Simulation summary

With r2SCAN+rVV10, we obtain for tetragonal ThBiI in P4/nmm a formation energy per atom of -0.6 eV atom⁻¹.